{"formula": "a free-standing (010) film of 6 cation layers cut from antipolar orthorhombic (Pbca) Hf0.5Zr0.5O2", "case": "indexed on a 10.0 × 5.2 × 5.1 Å cell, Hf and Zr in alternate planes, at +1.5% biaxial strain, bare", "xc": "r²SCAN+rVV10", "remark": "not checked against measurements", "⟨q_Bader⟩ of cations in cation layer 1 (numbered from the higher-E_vac side) [e]": 2.58, "⟨q_Bader⟩ of cations in cation layer 2 (numbered from the higher-E_vac side) [e]": 2.67, "⟨q_Bader⟩ of cations in cation layer 3 (numbered from the higher-E_vac side) [e]": 2.68, "⟨q_Bader⟩ of cations in cation layer 4 (numbered from the higher-E_vac side) [e]": 2.68, "⟨q_Bader⟩ of cations in cation layer 5 (numbered from the higher-E_vac side) [e]": 2.67, "⟨q_Bader⟩ of cations in cation layer 6 (numbered from the higher-E_vac side) [e]": 2.59}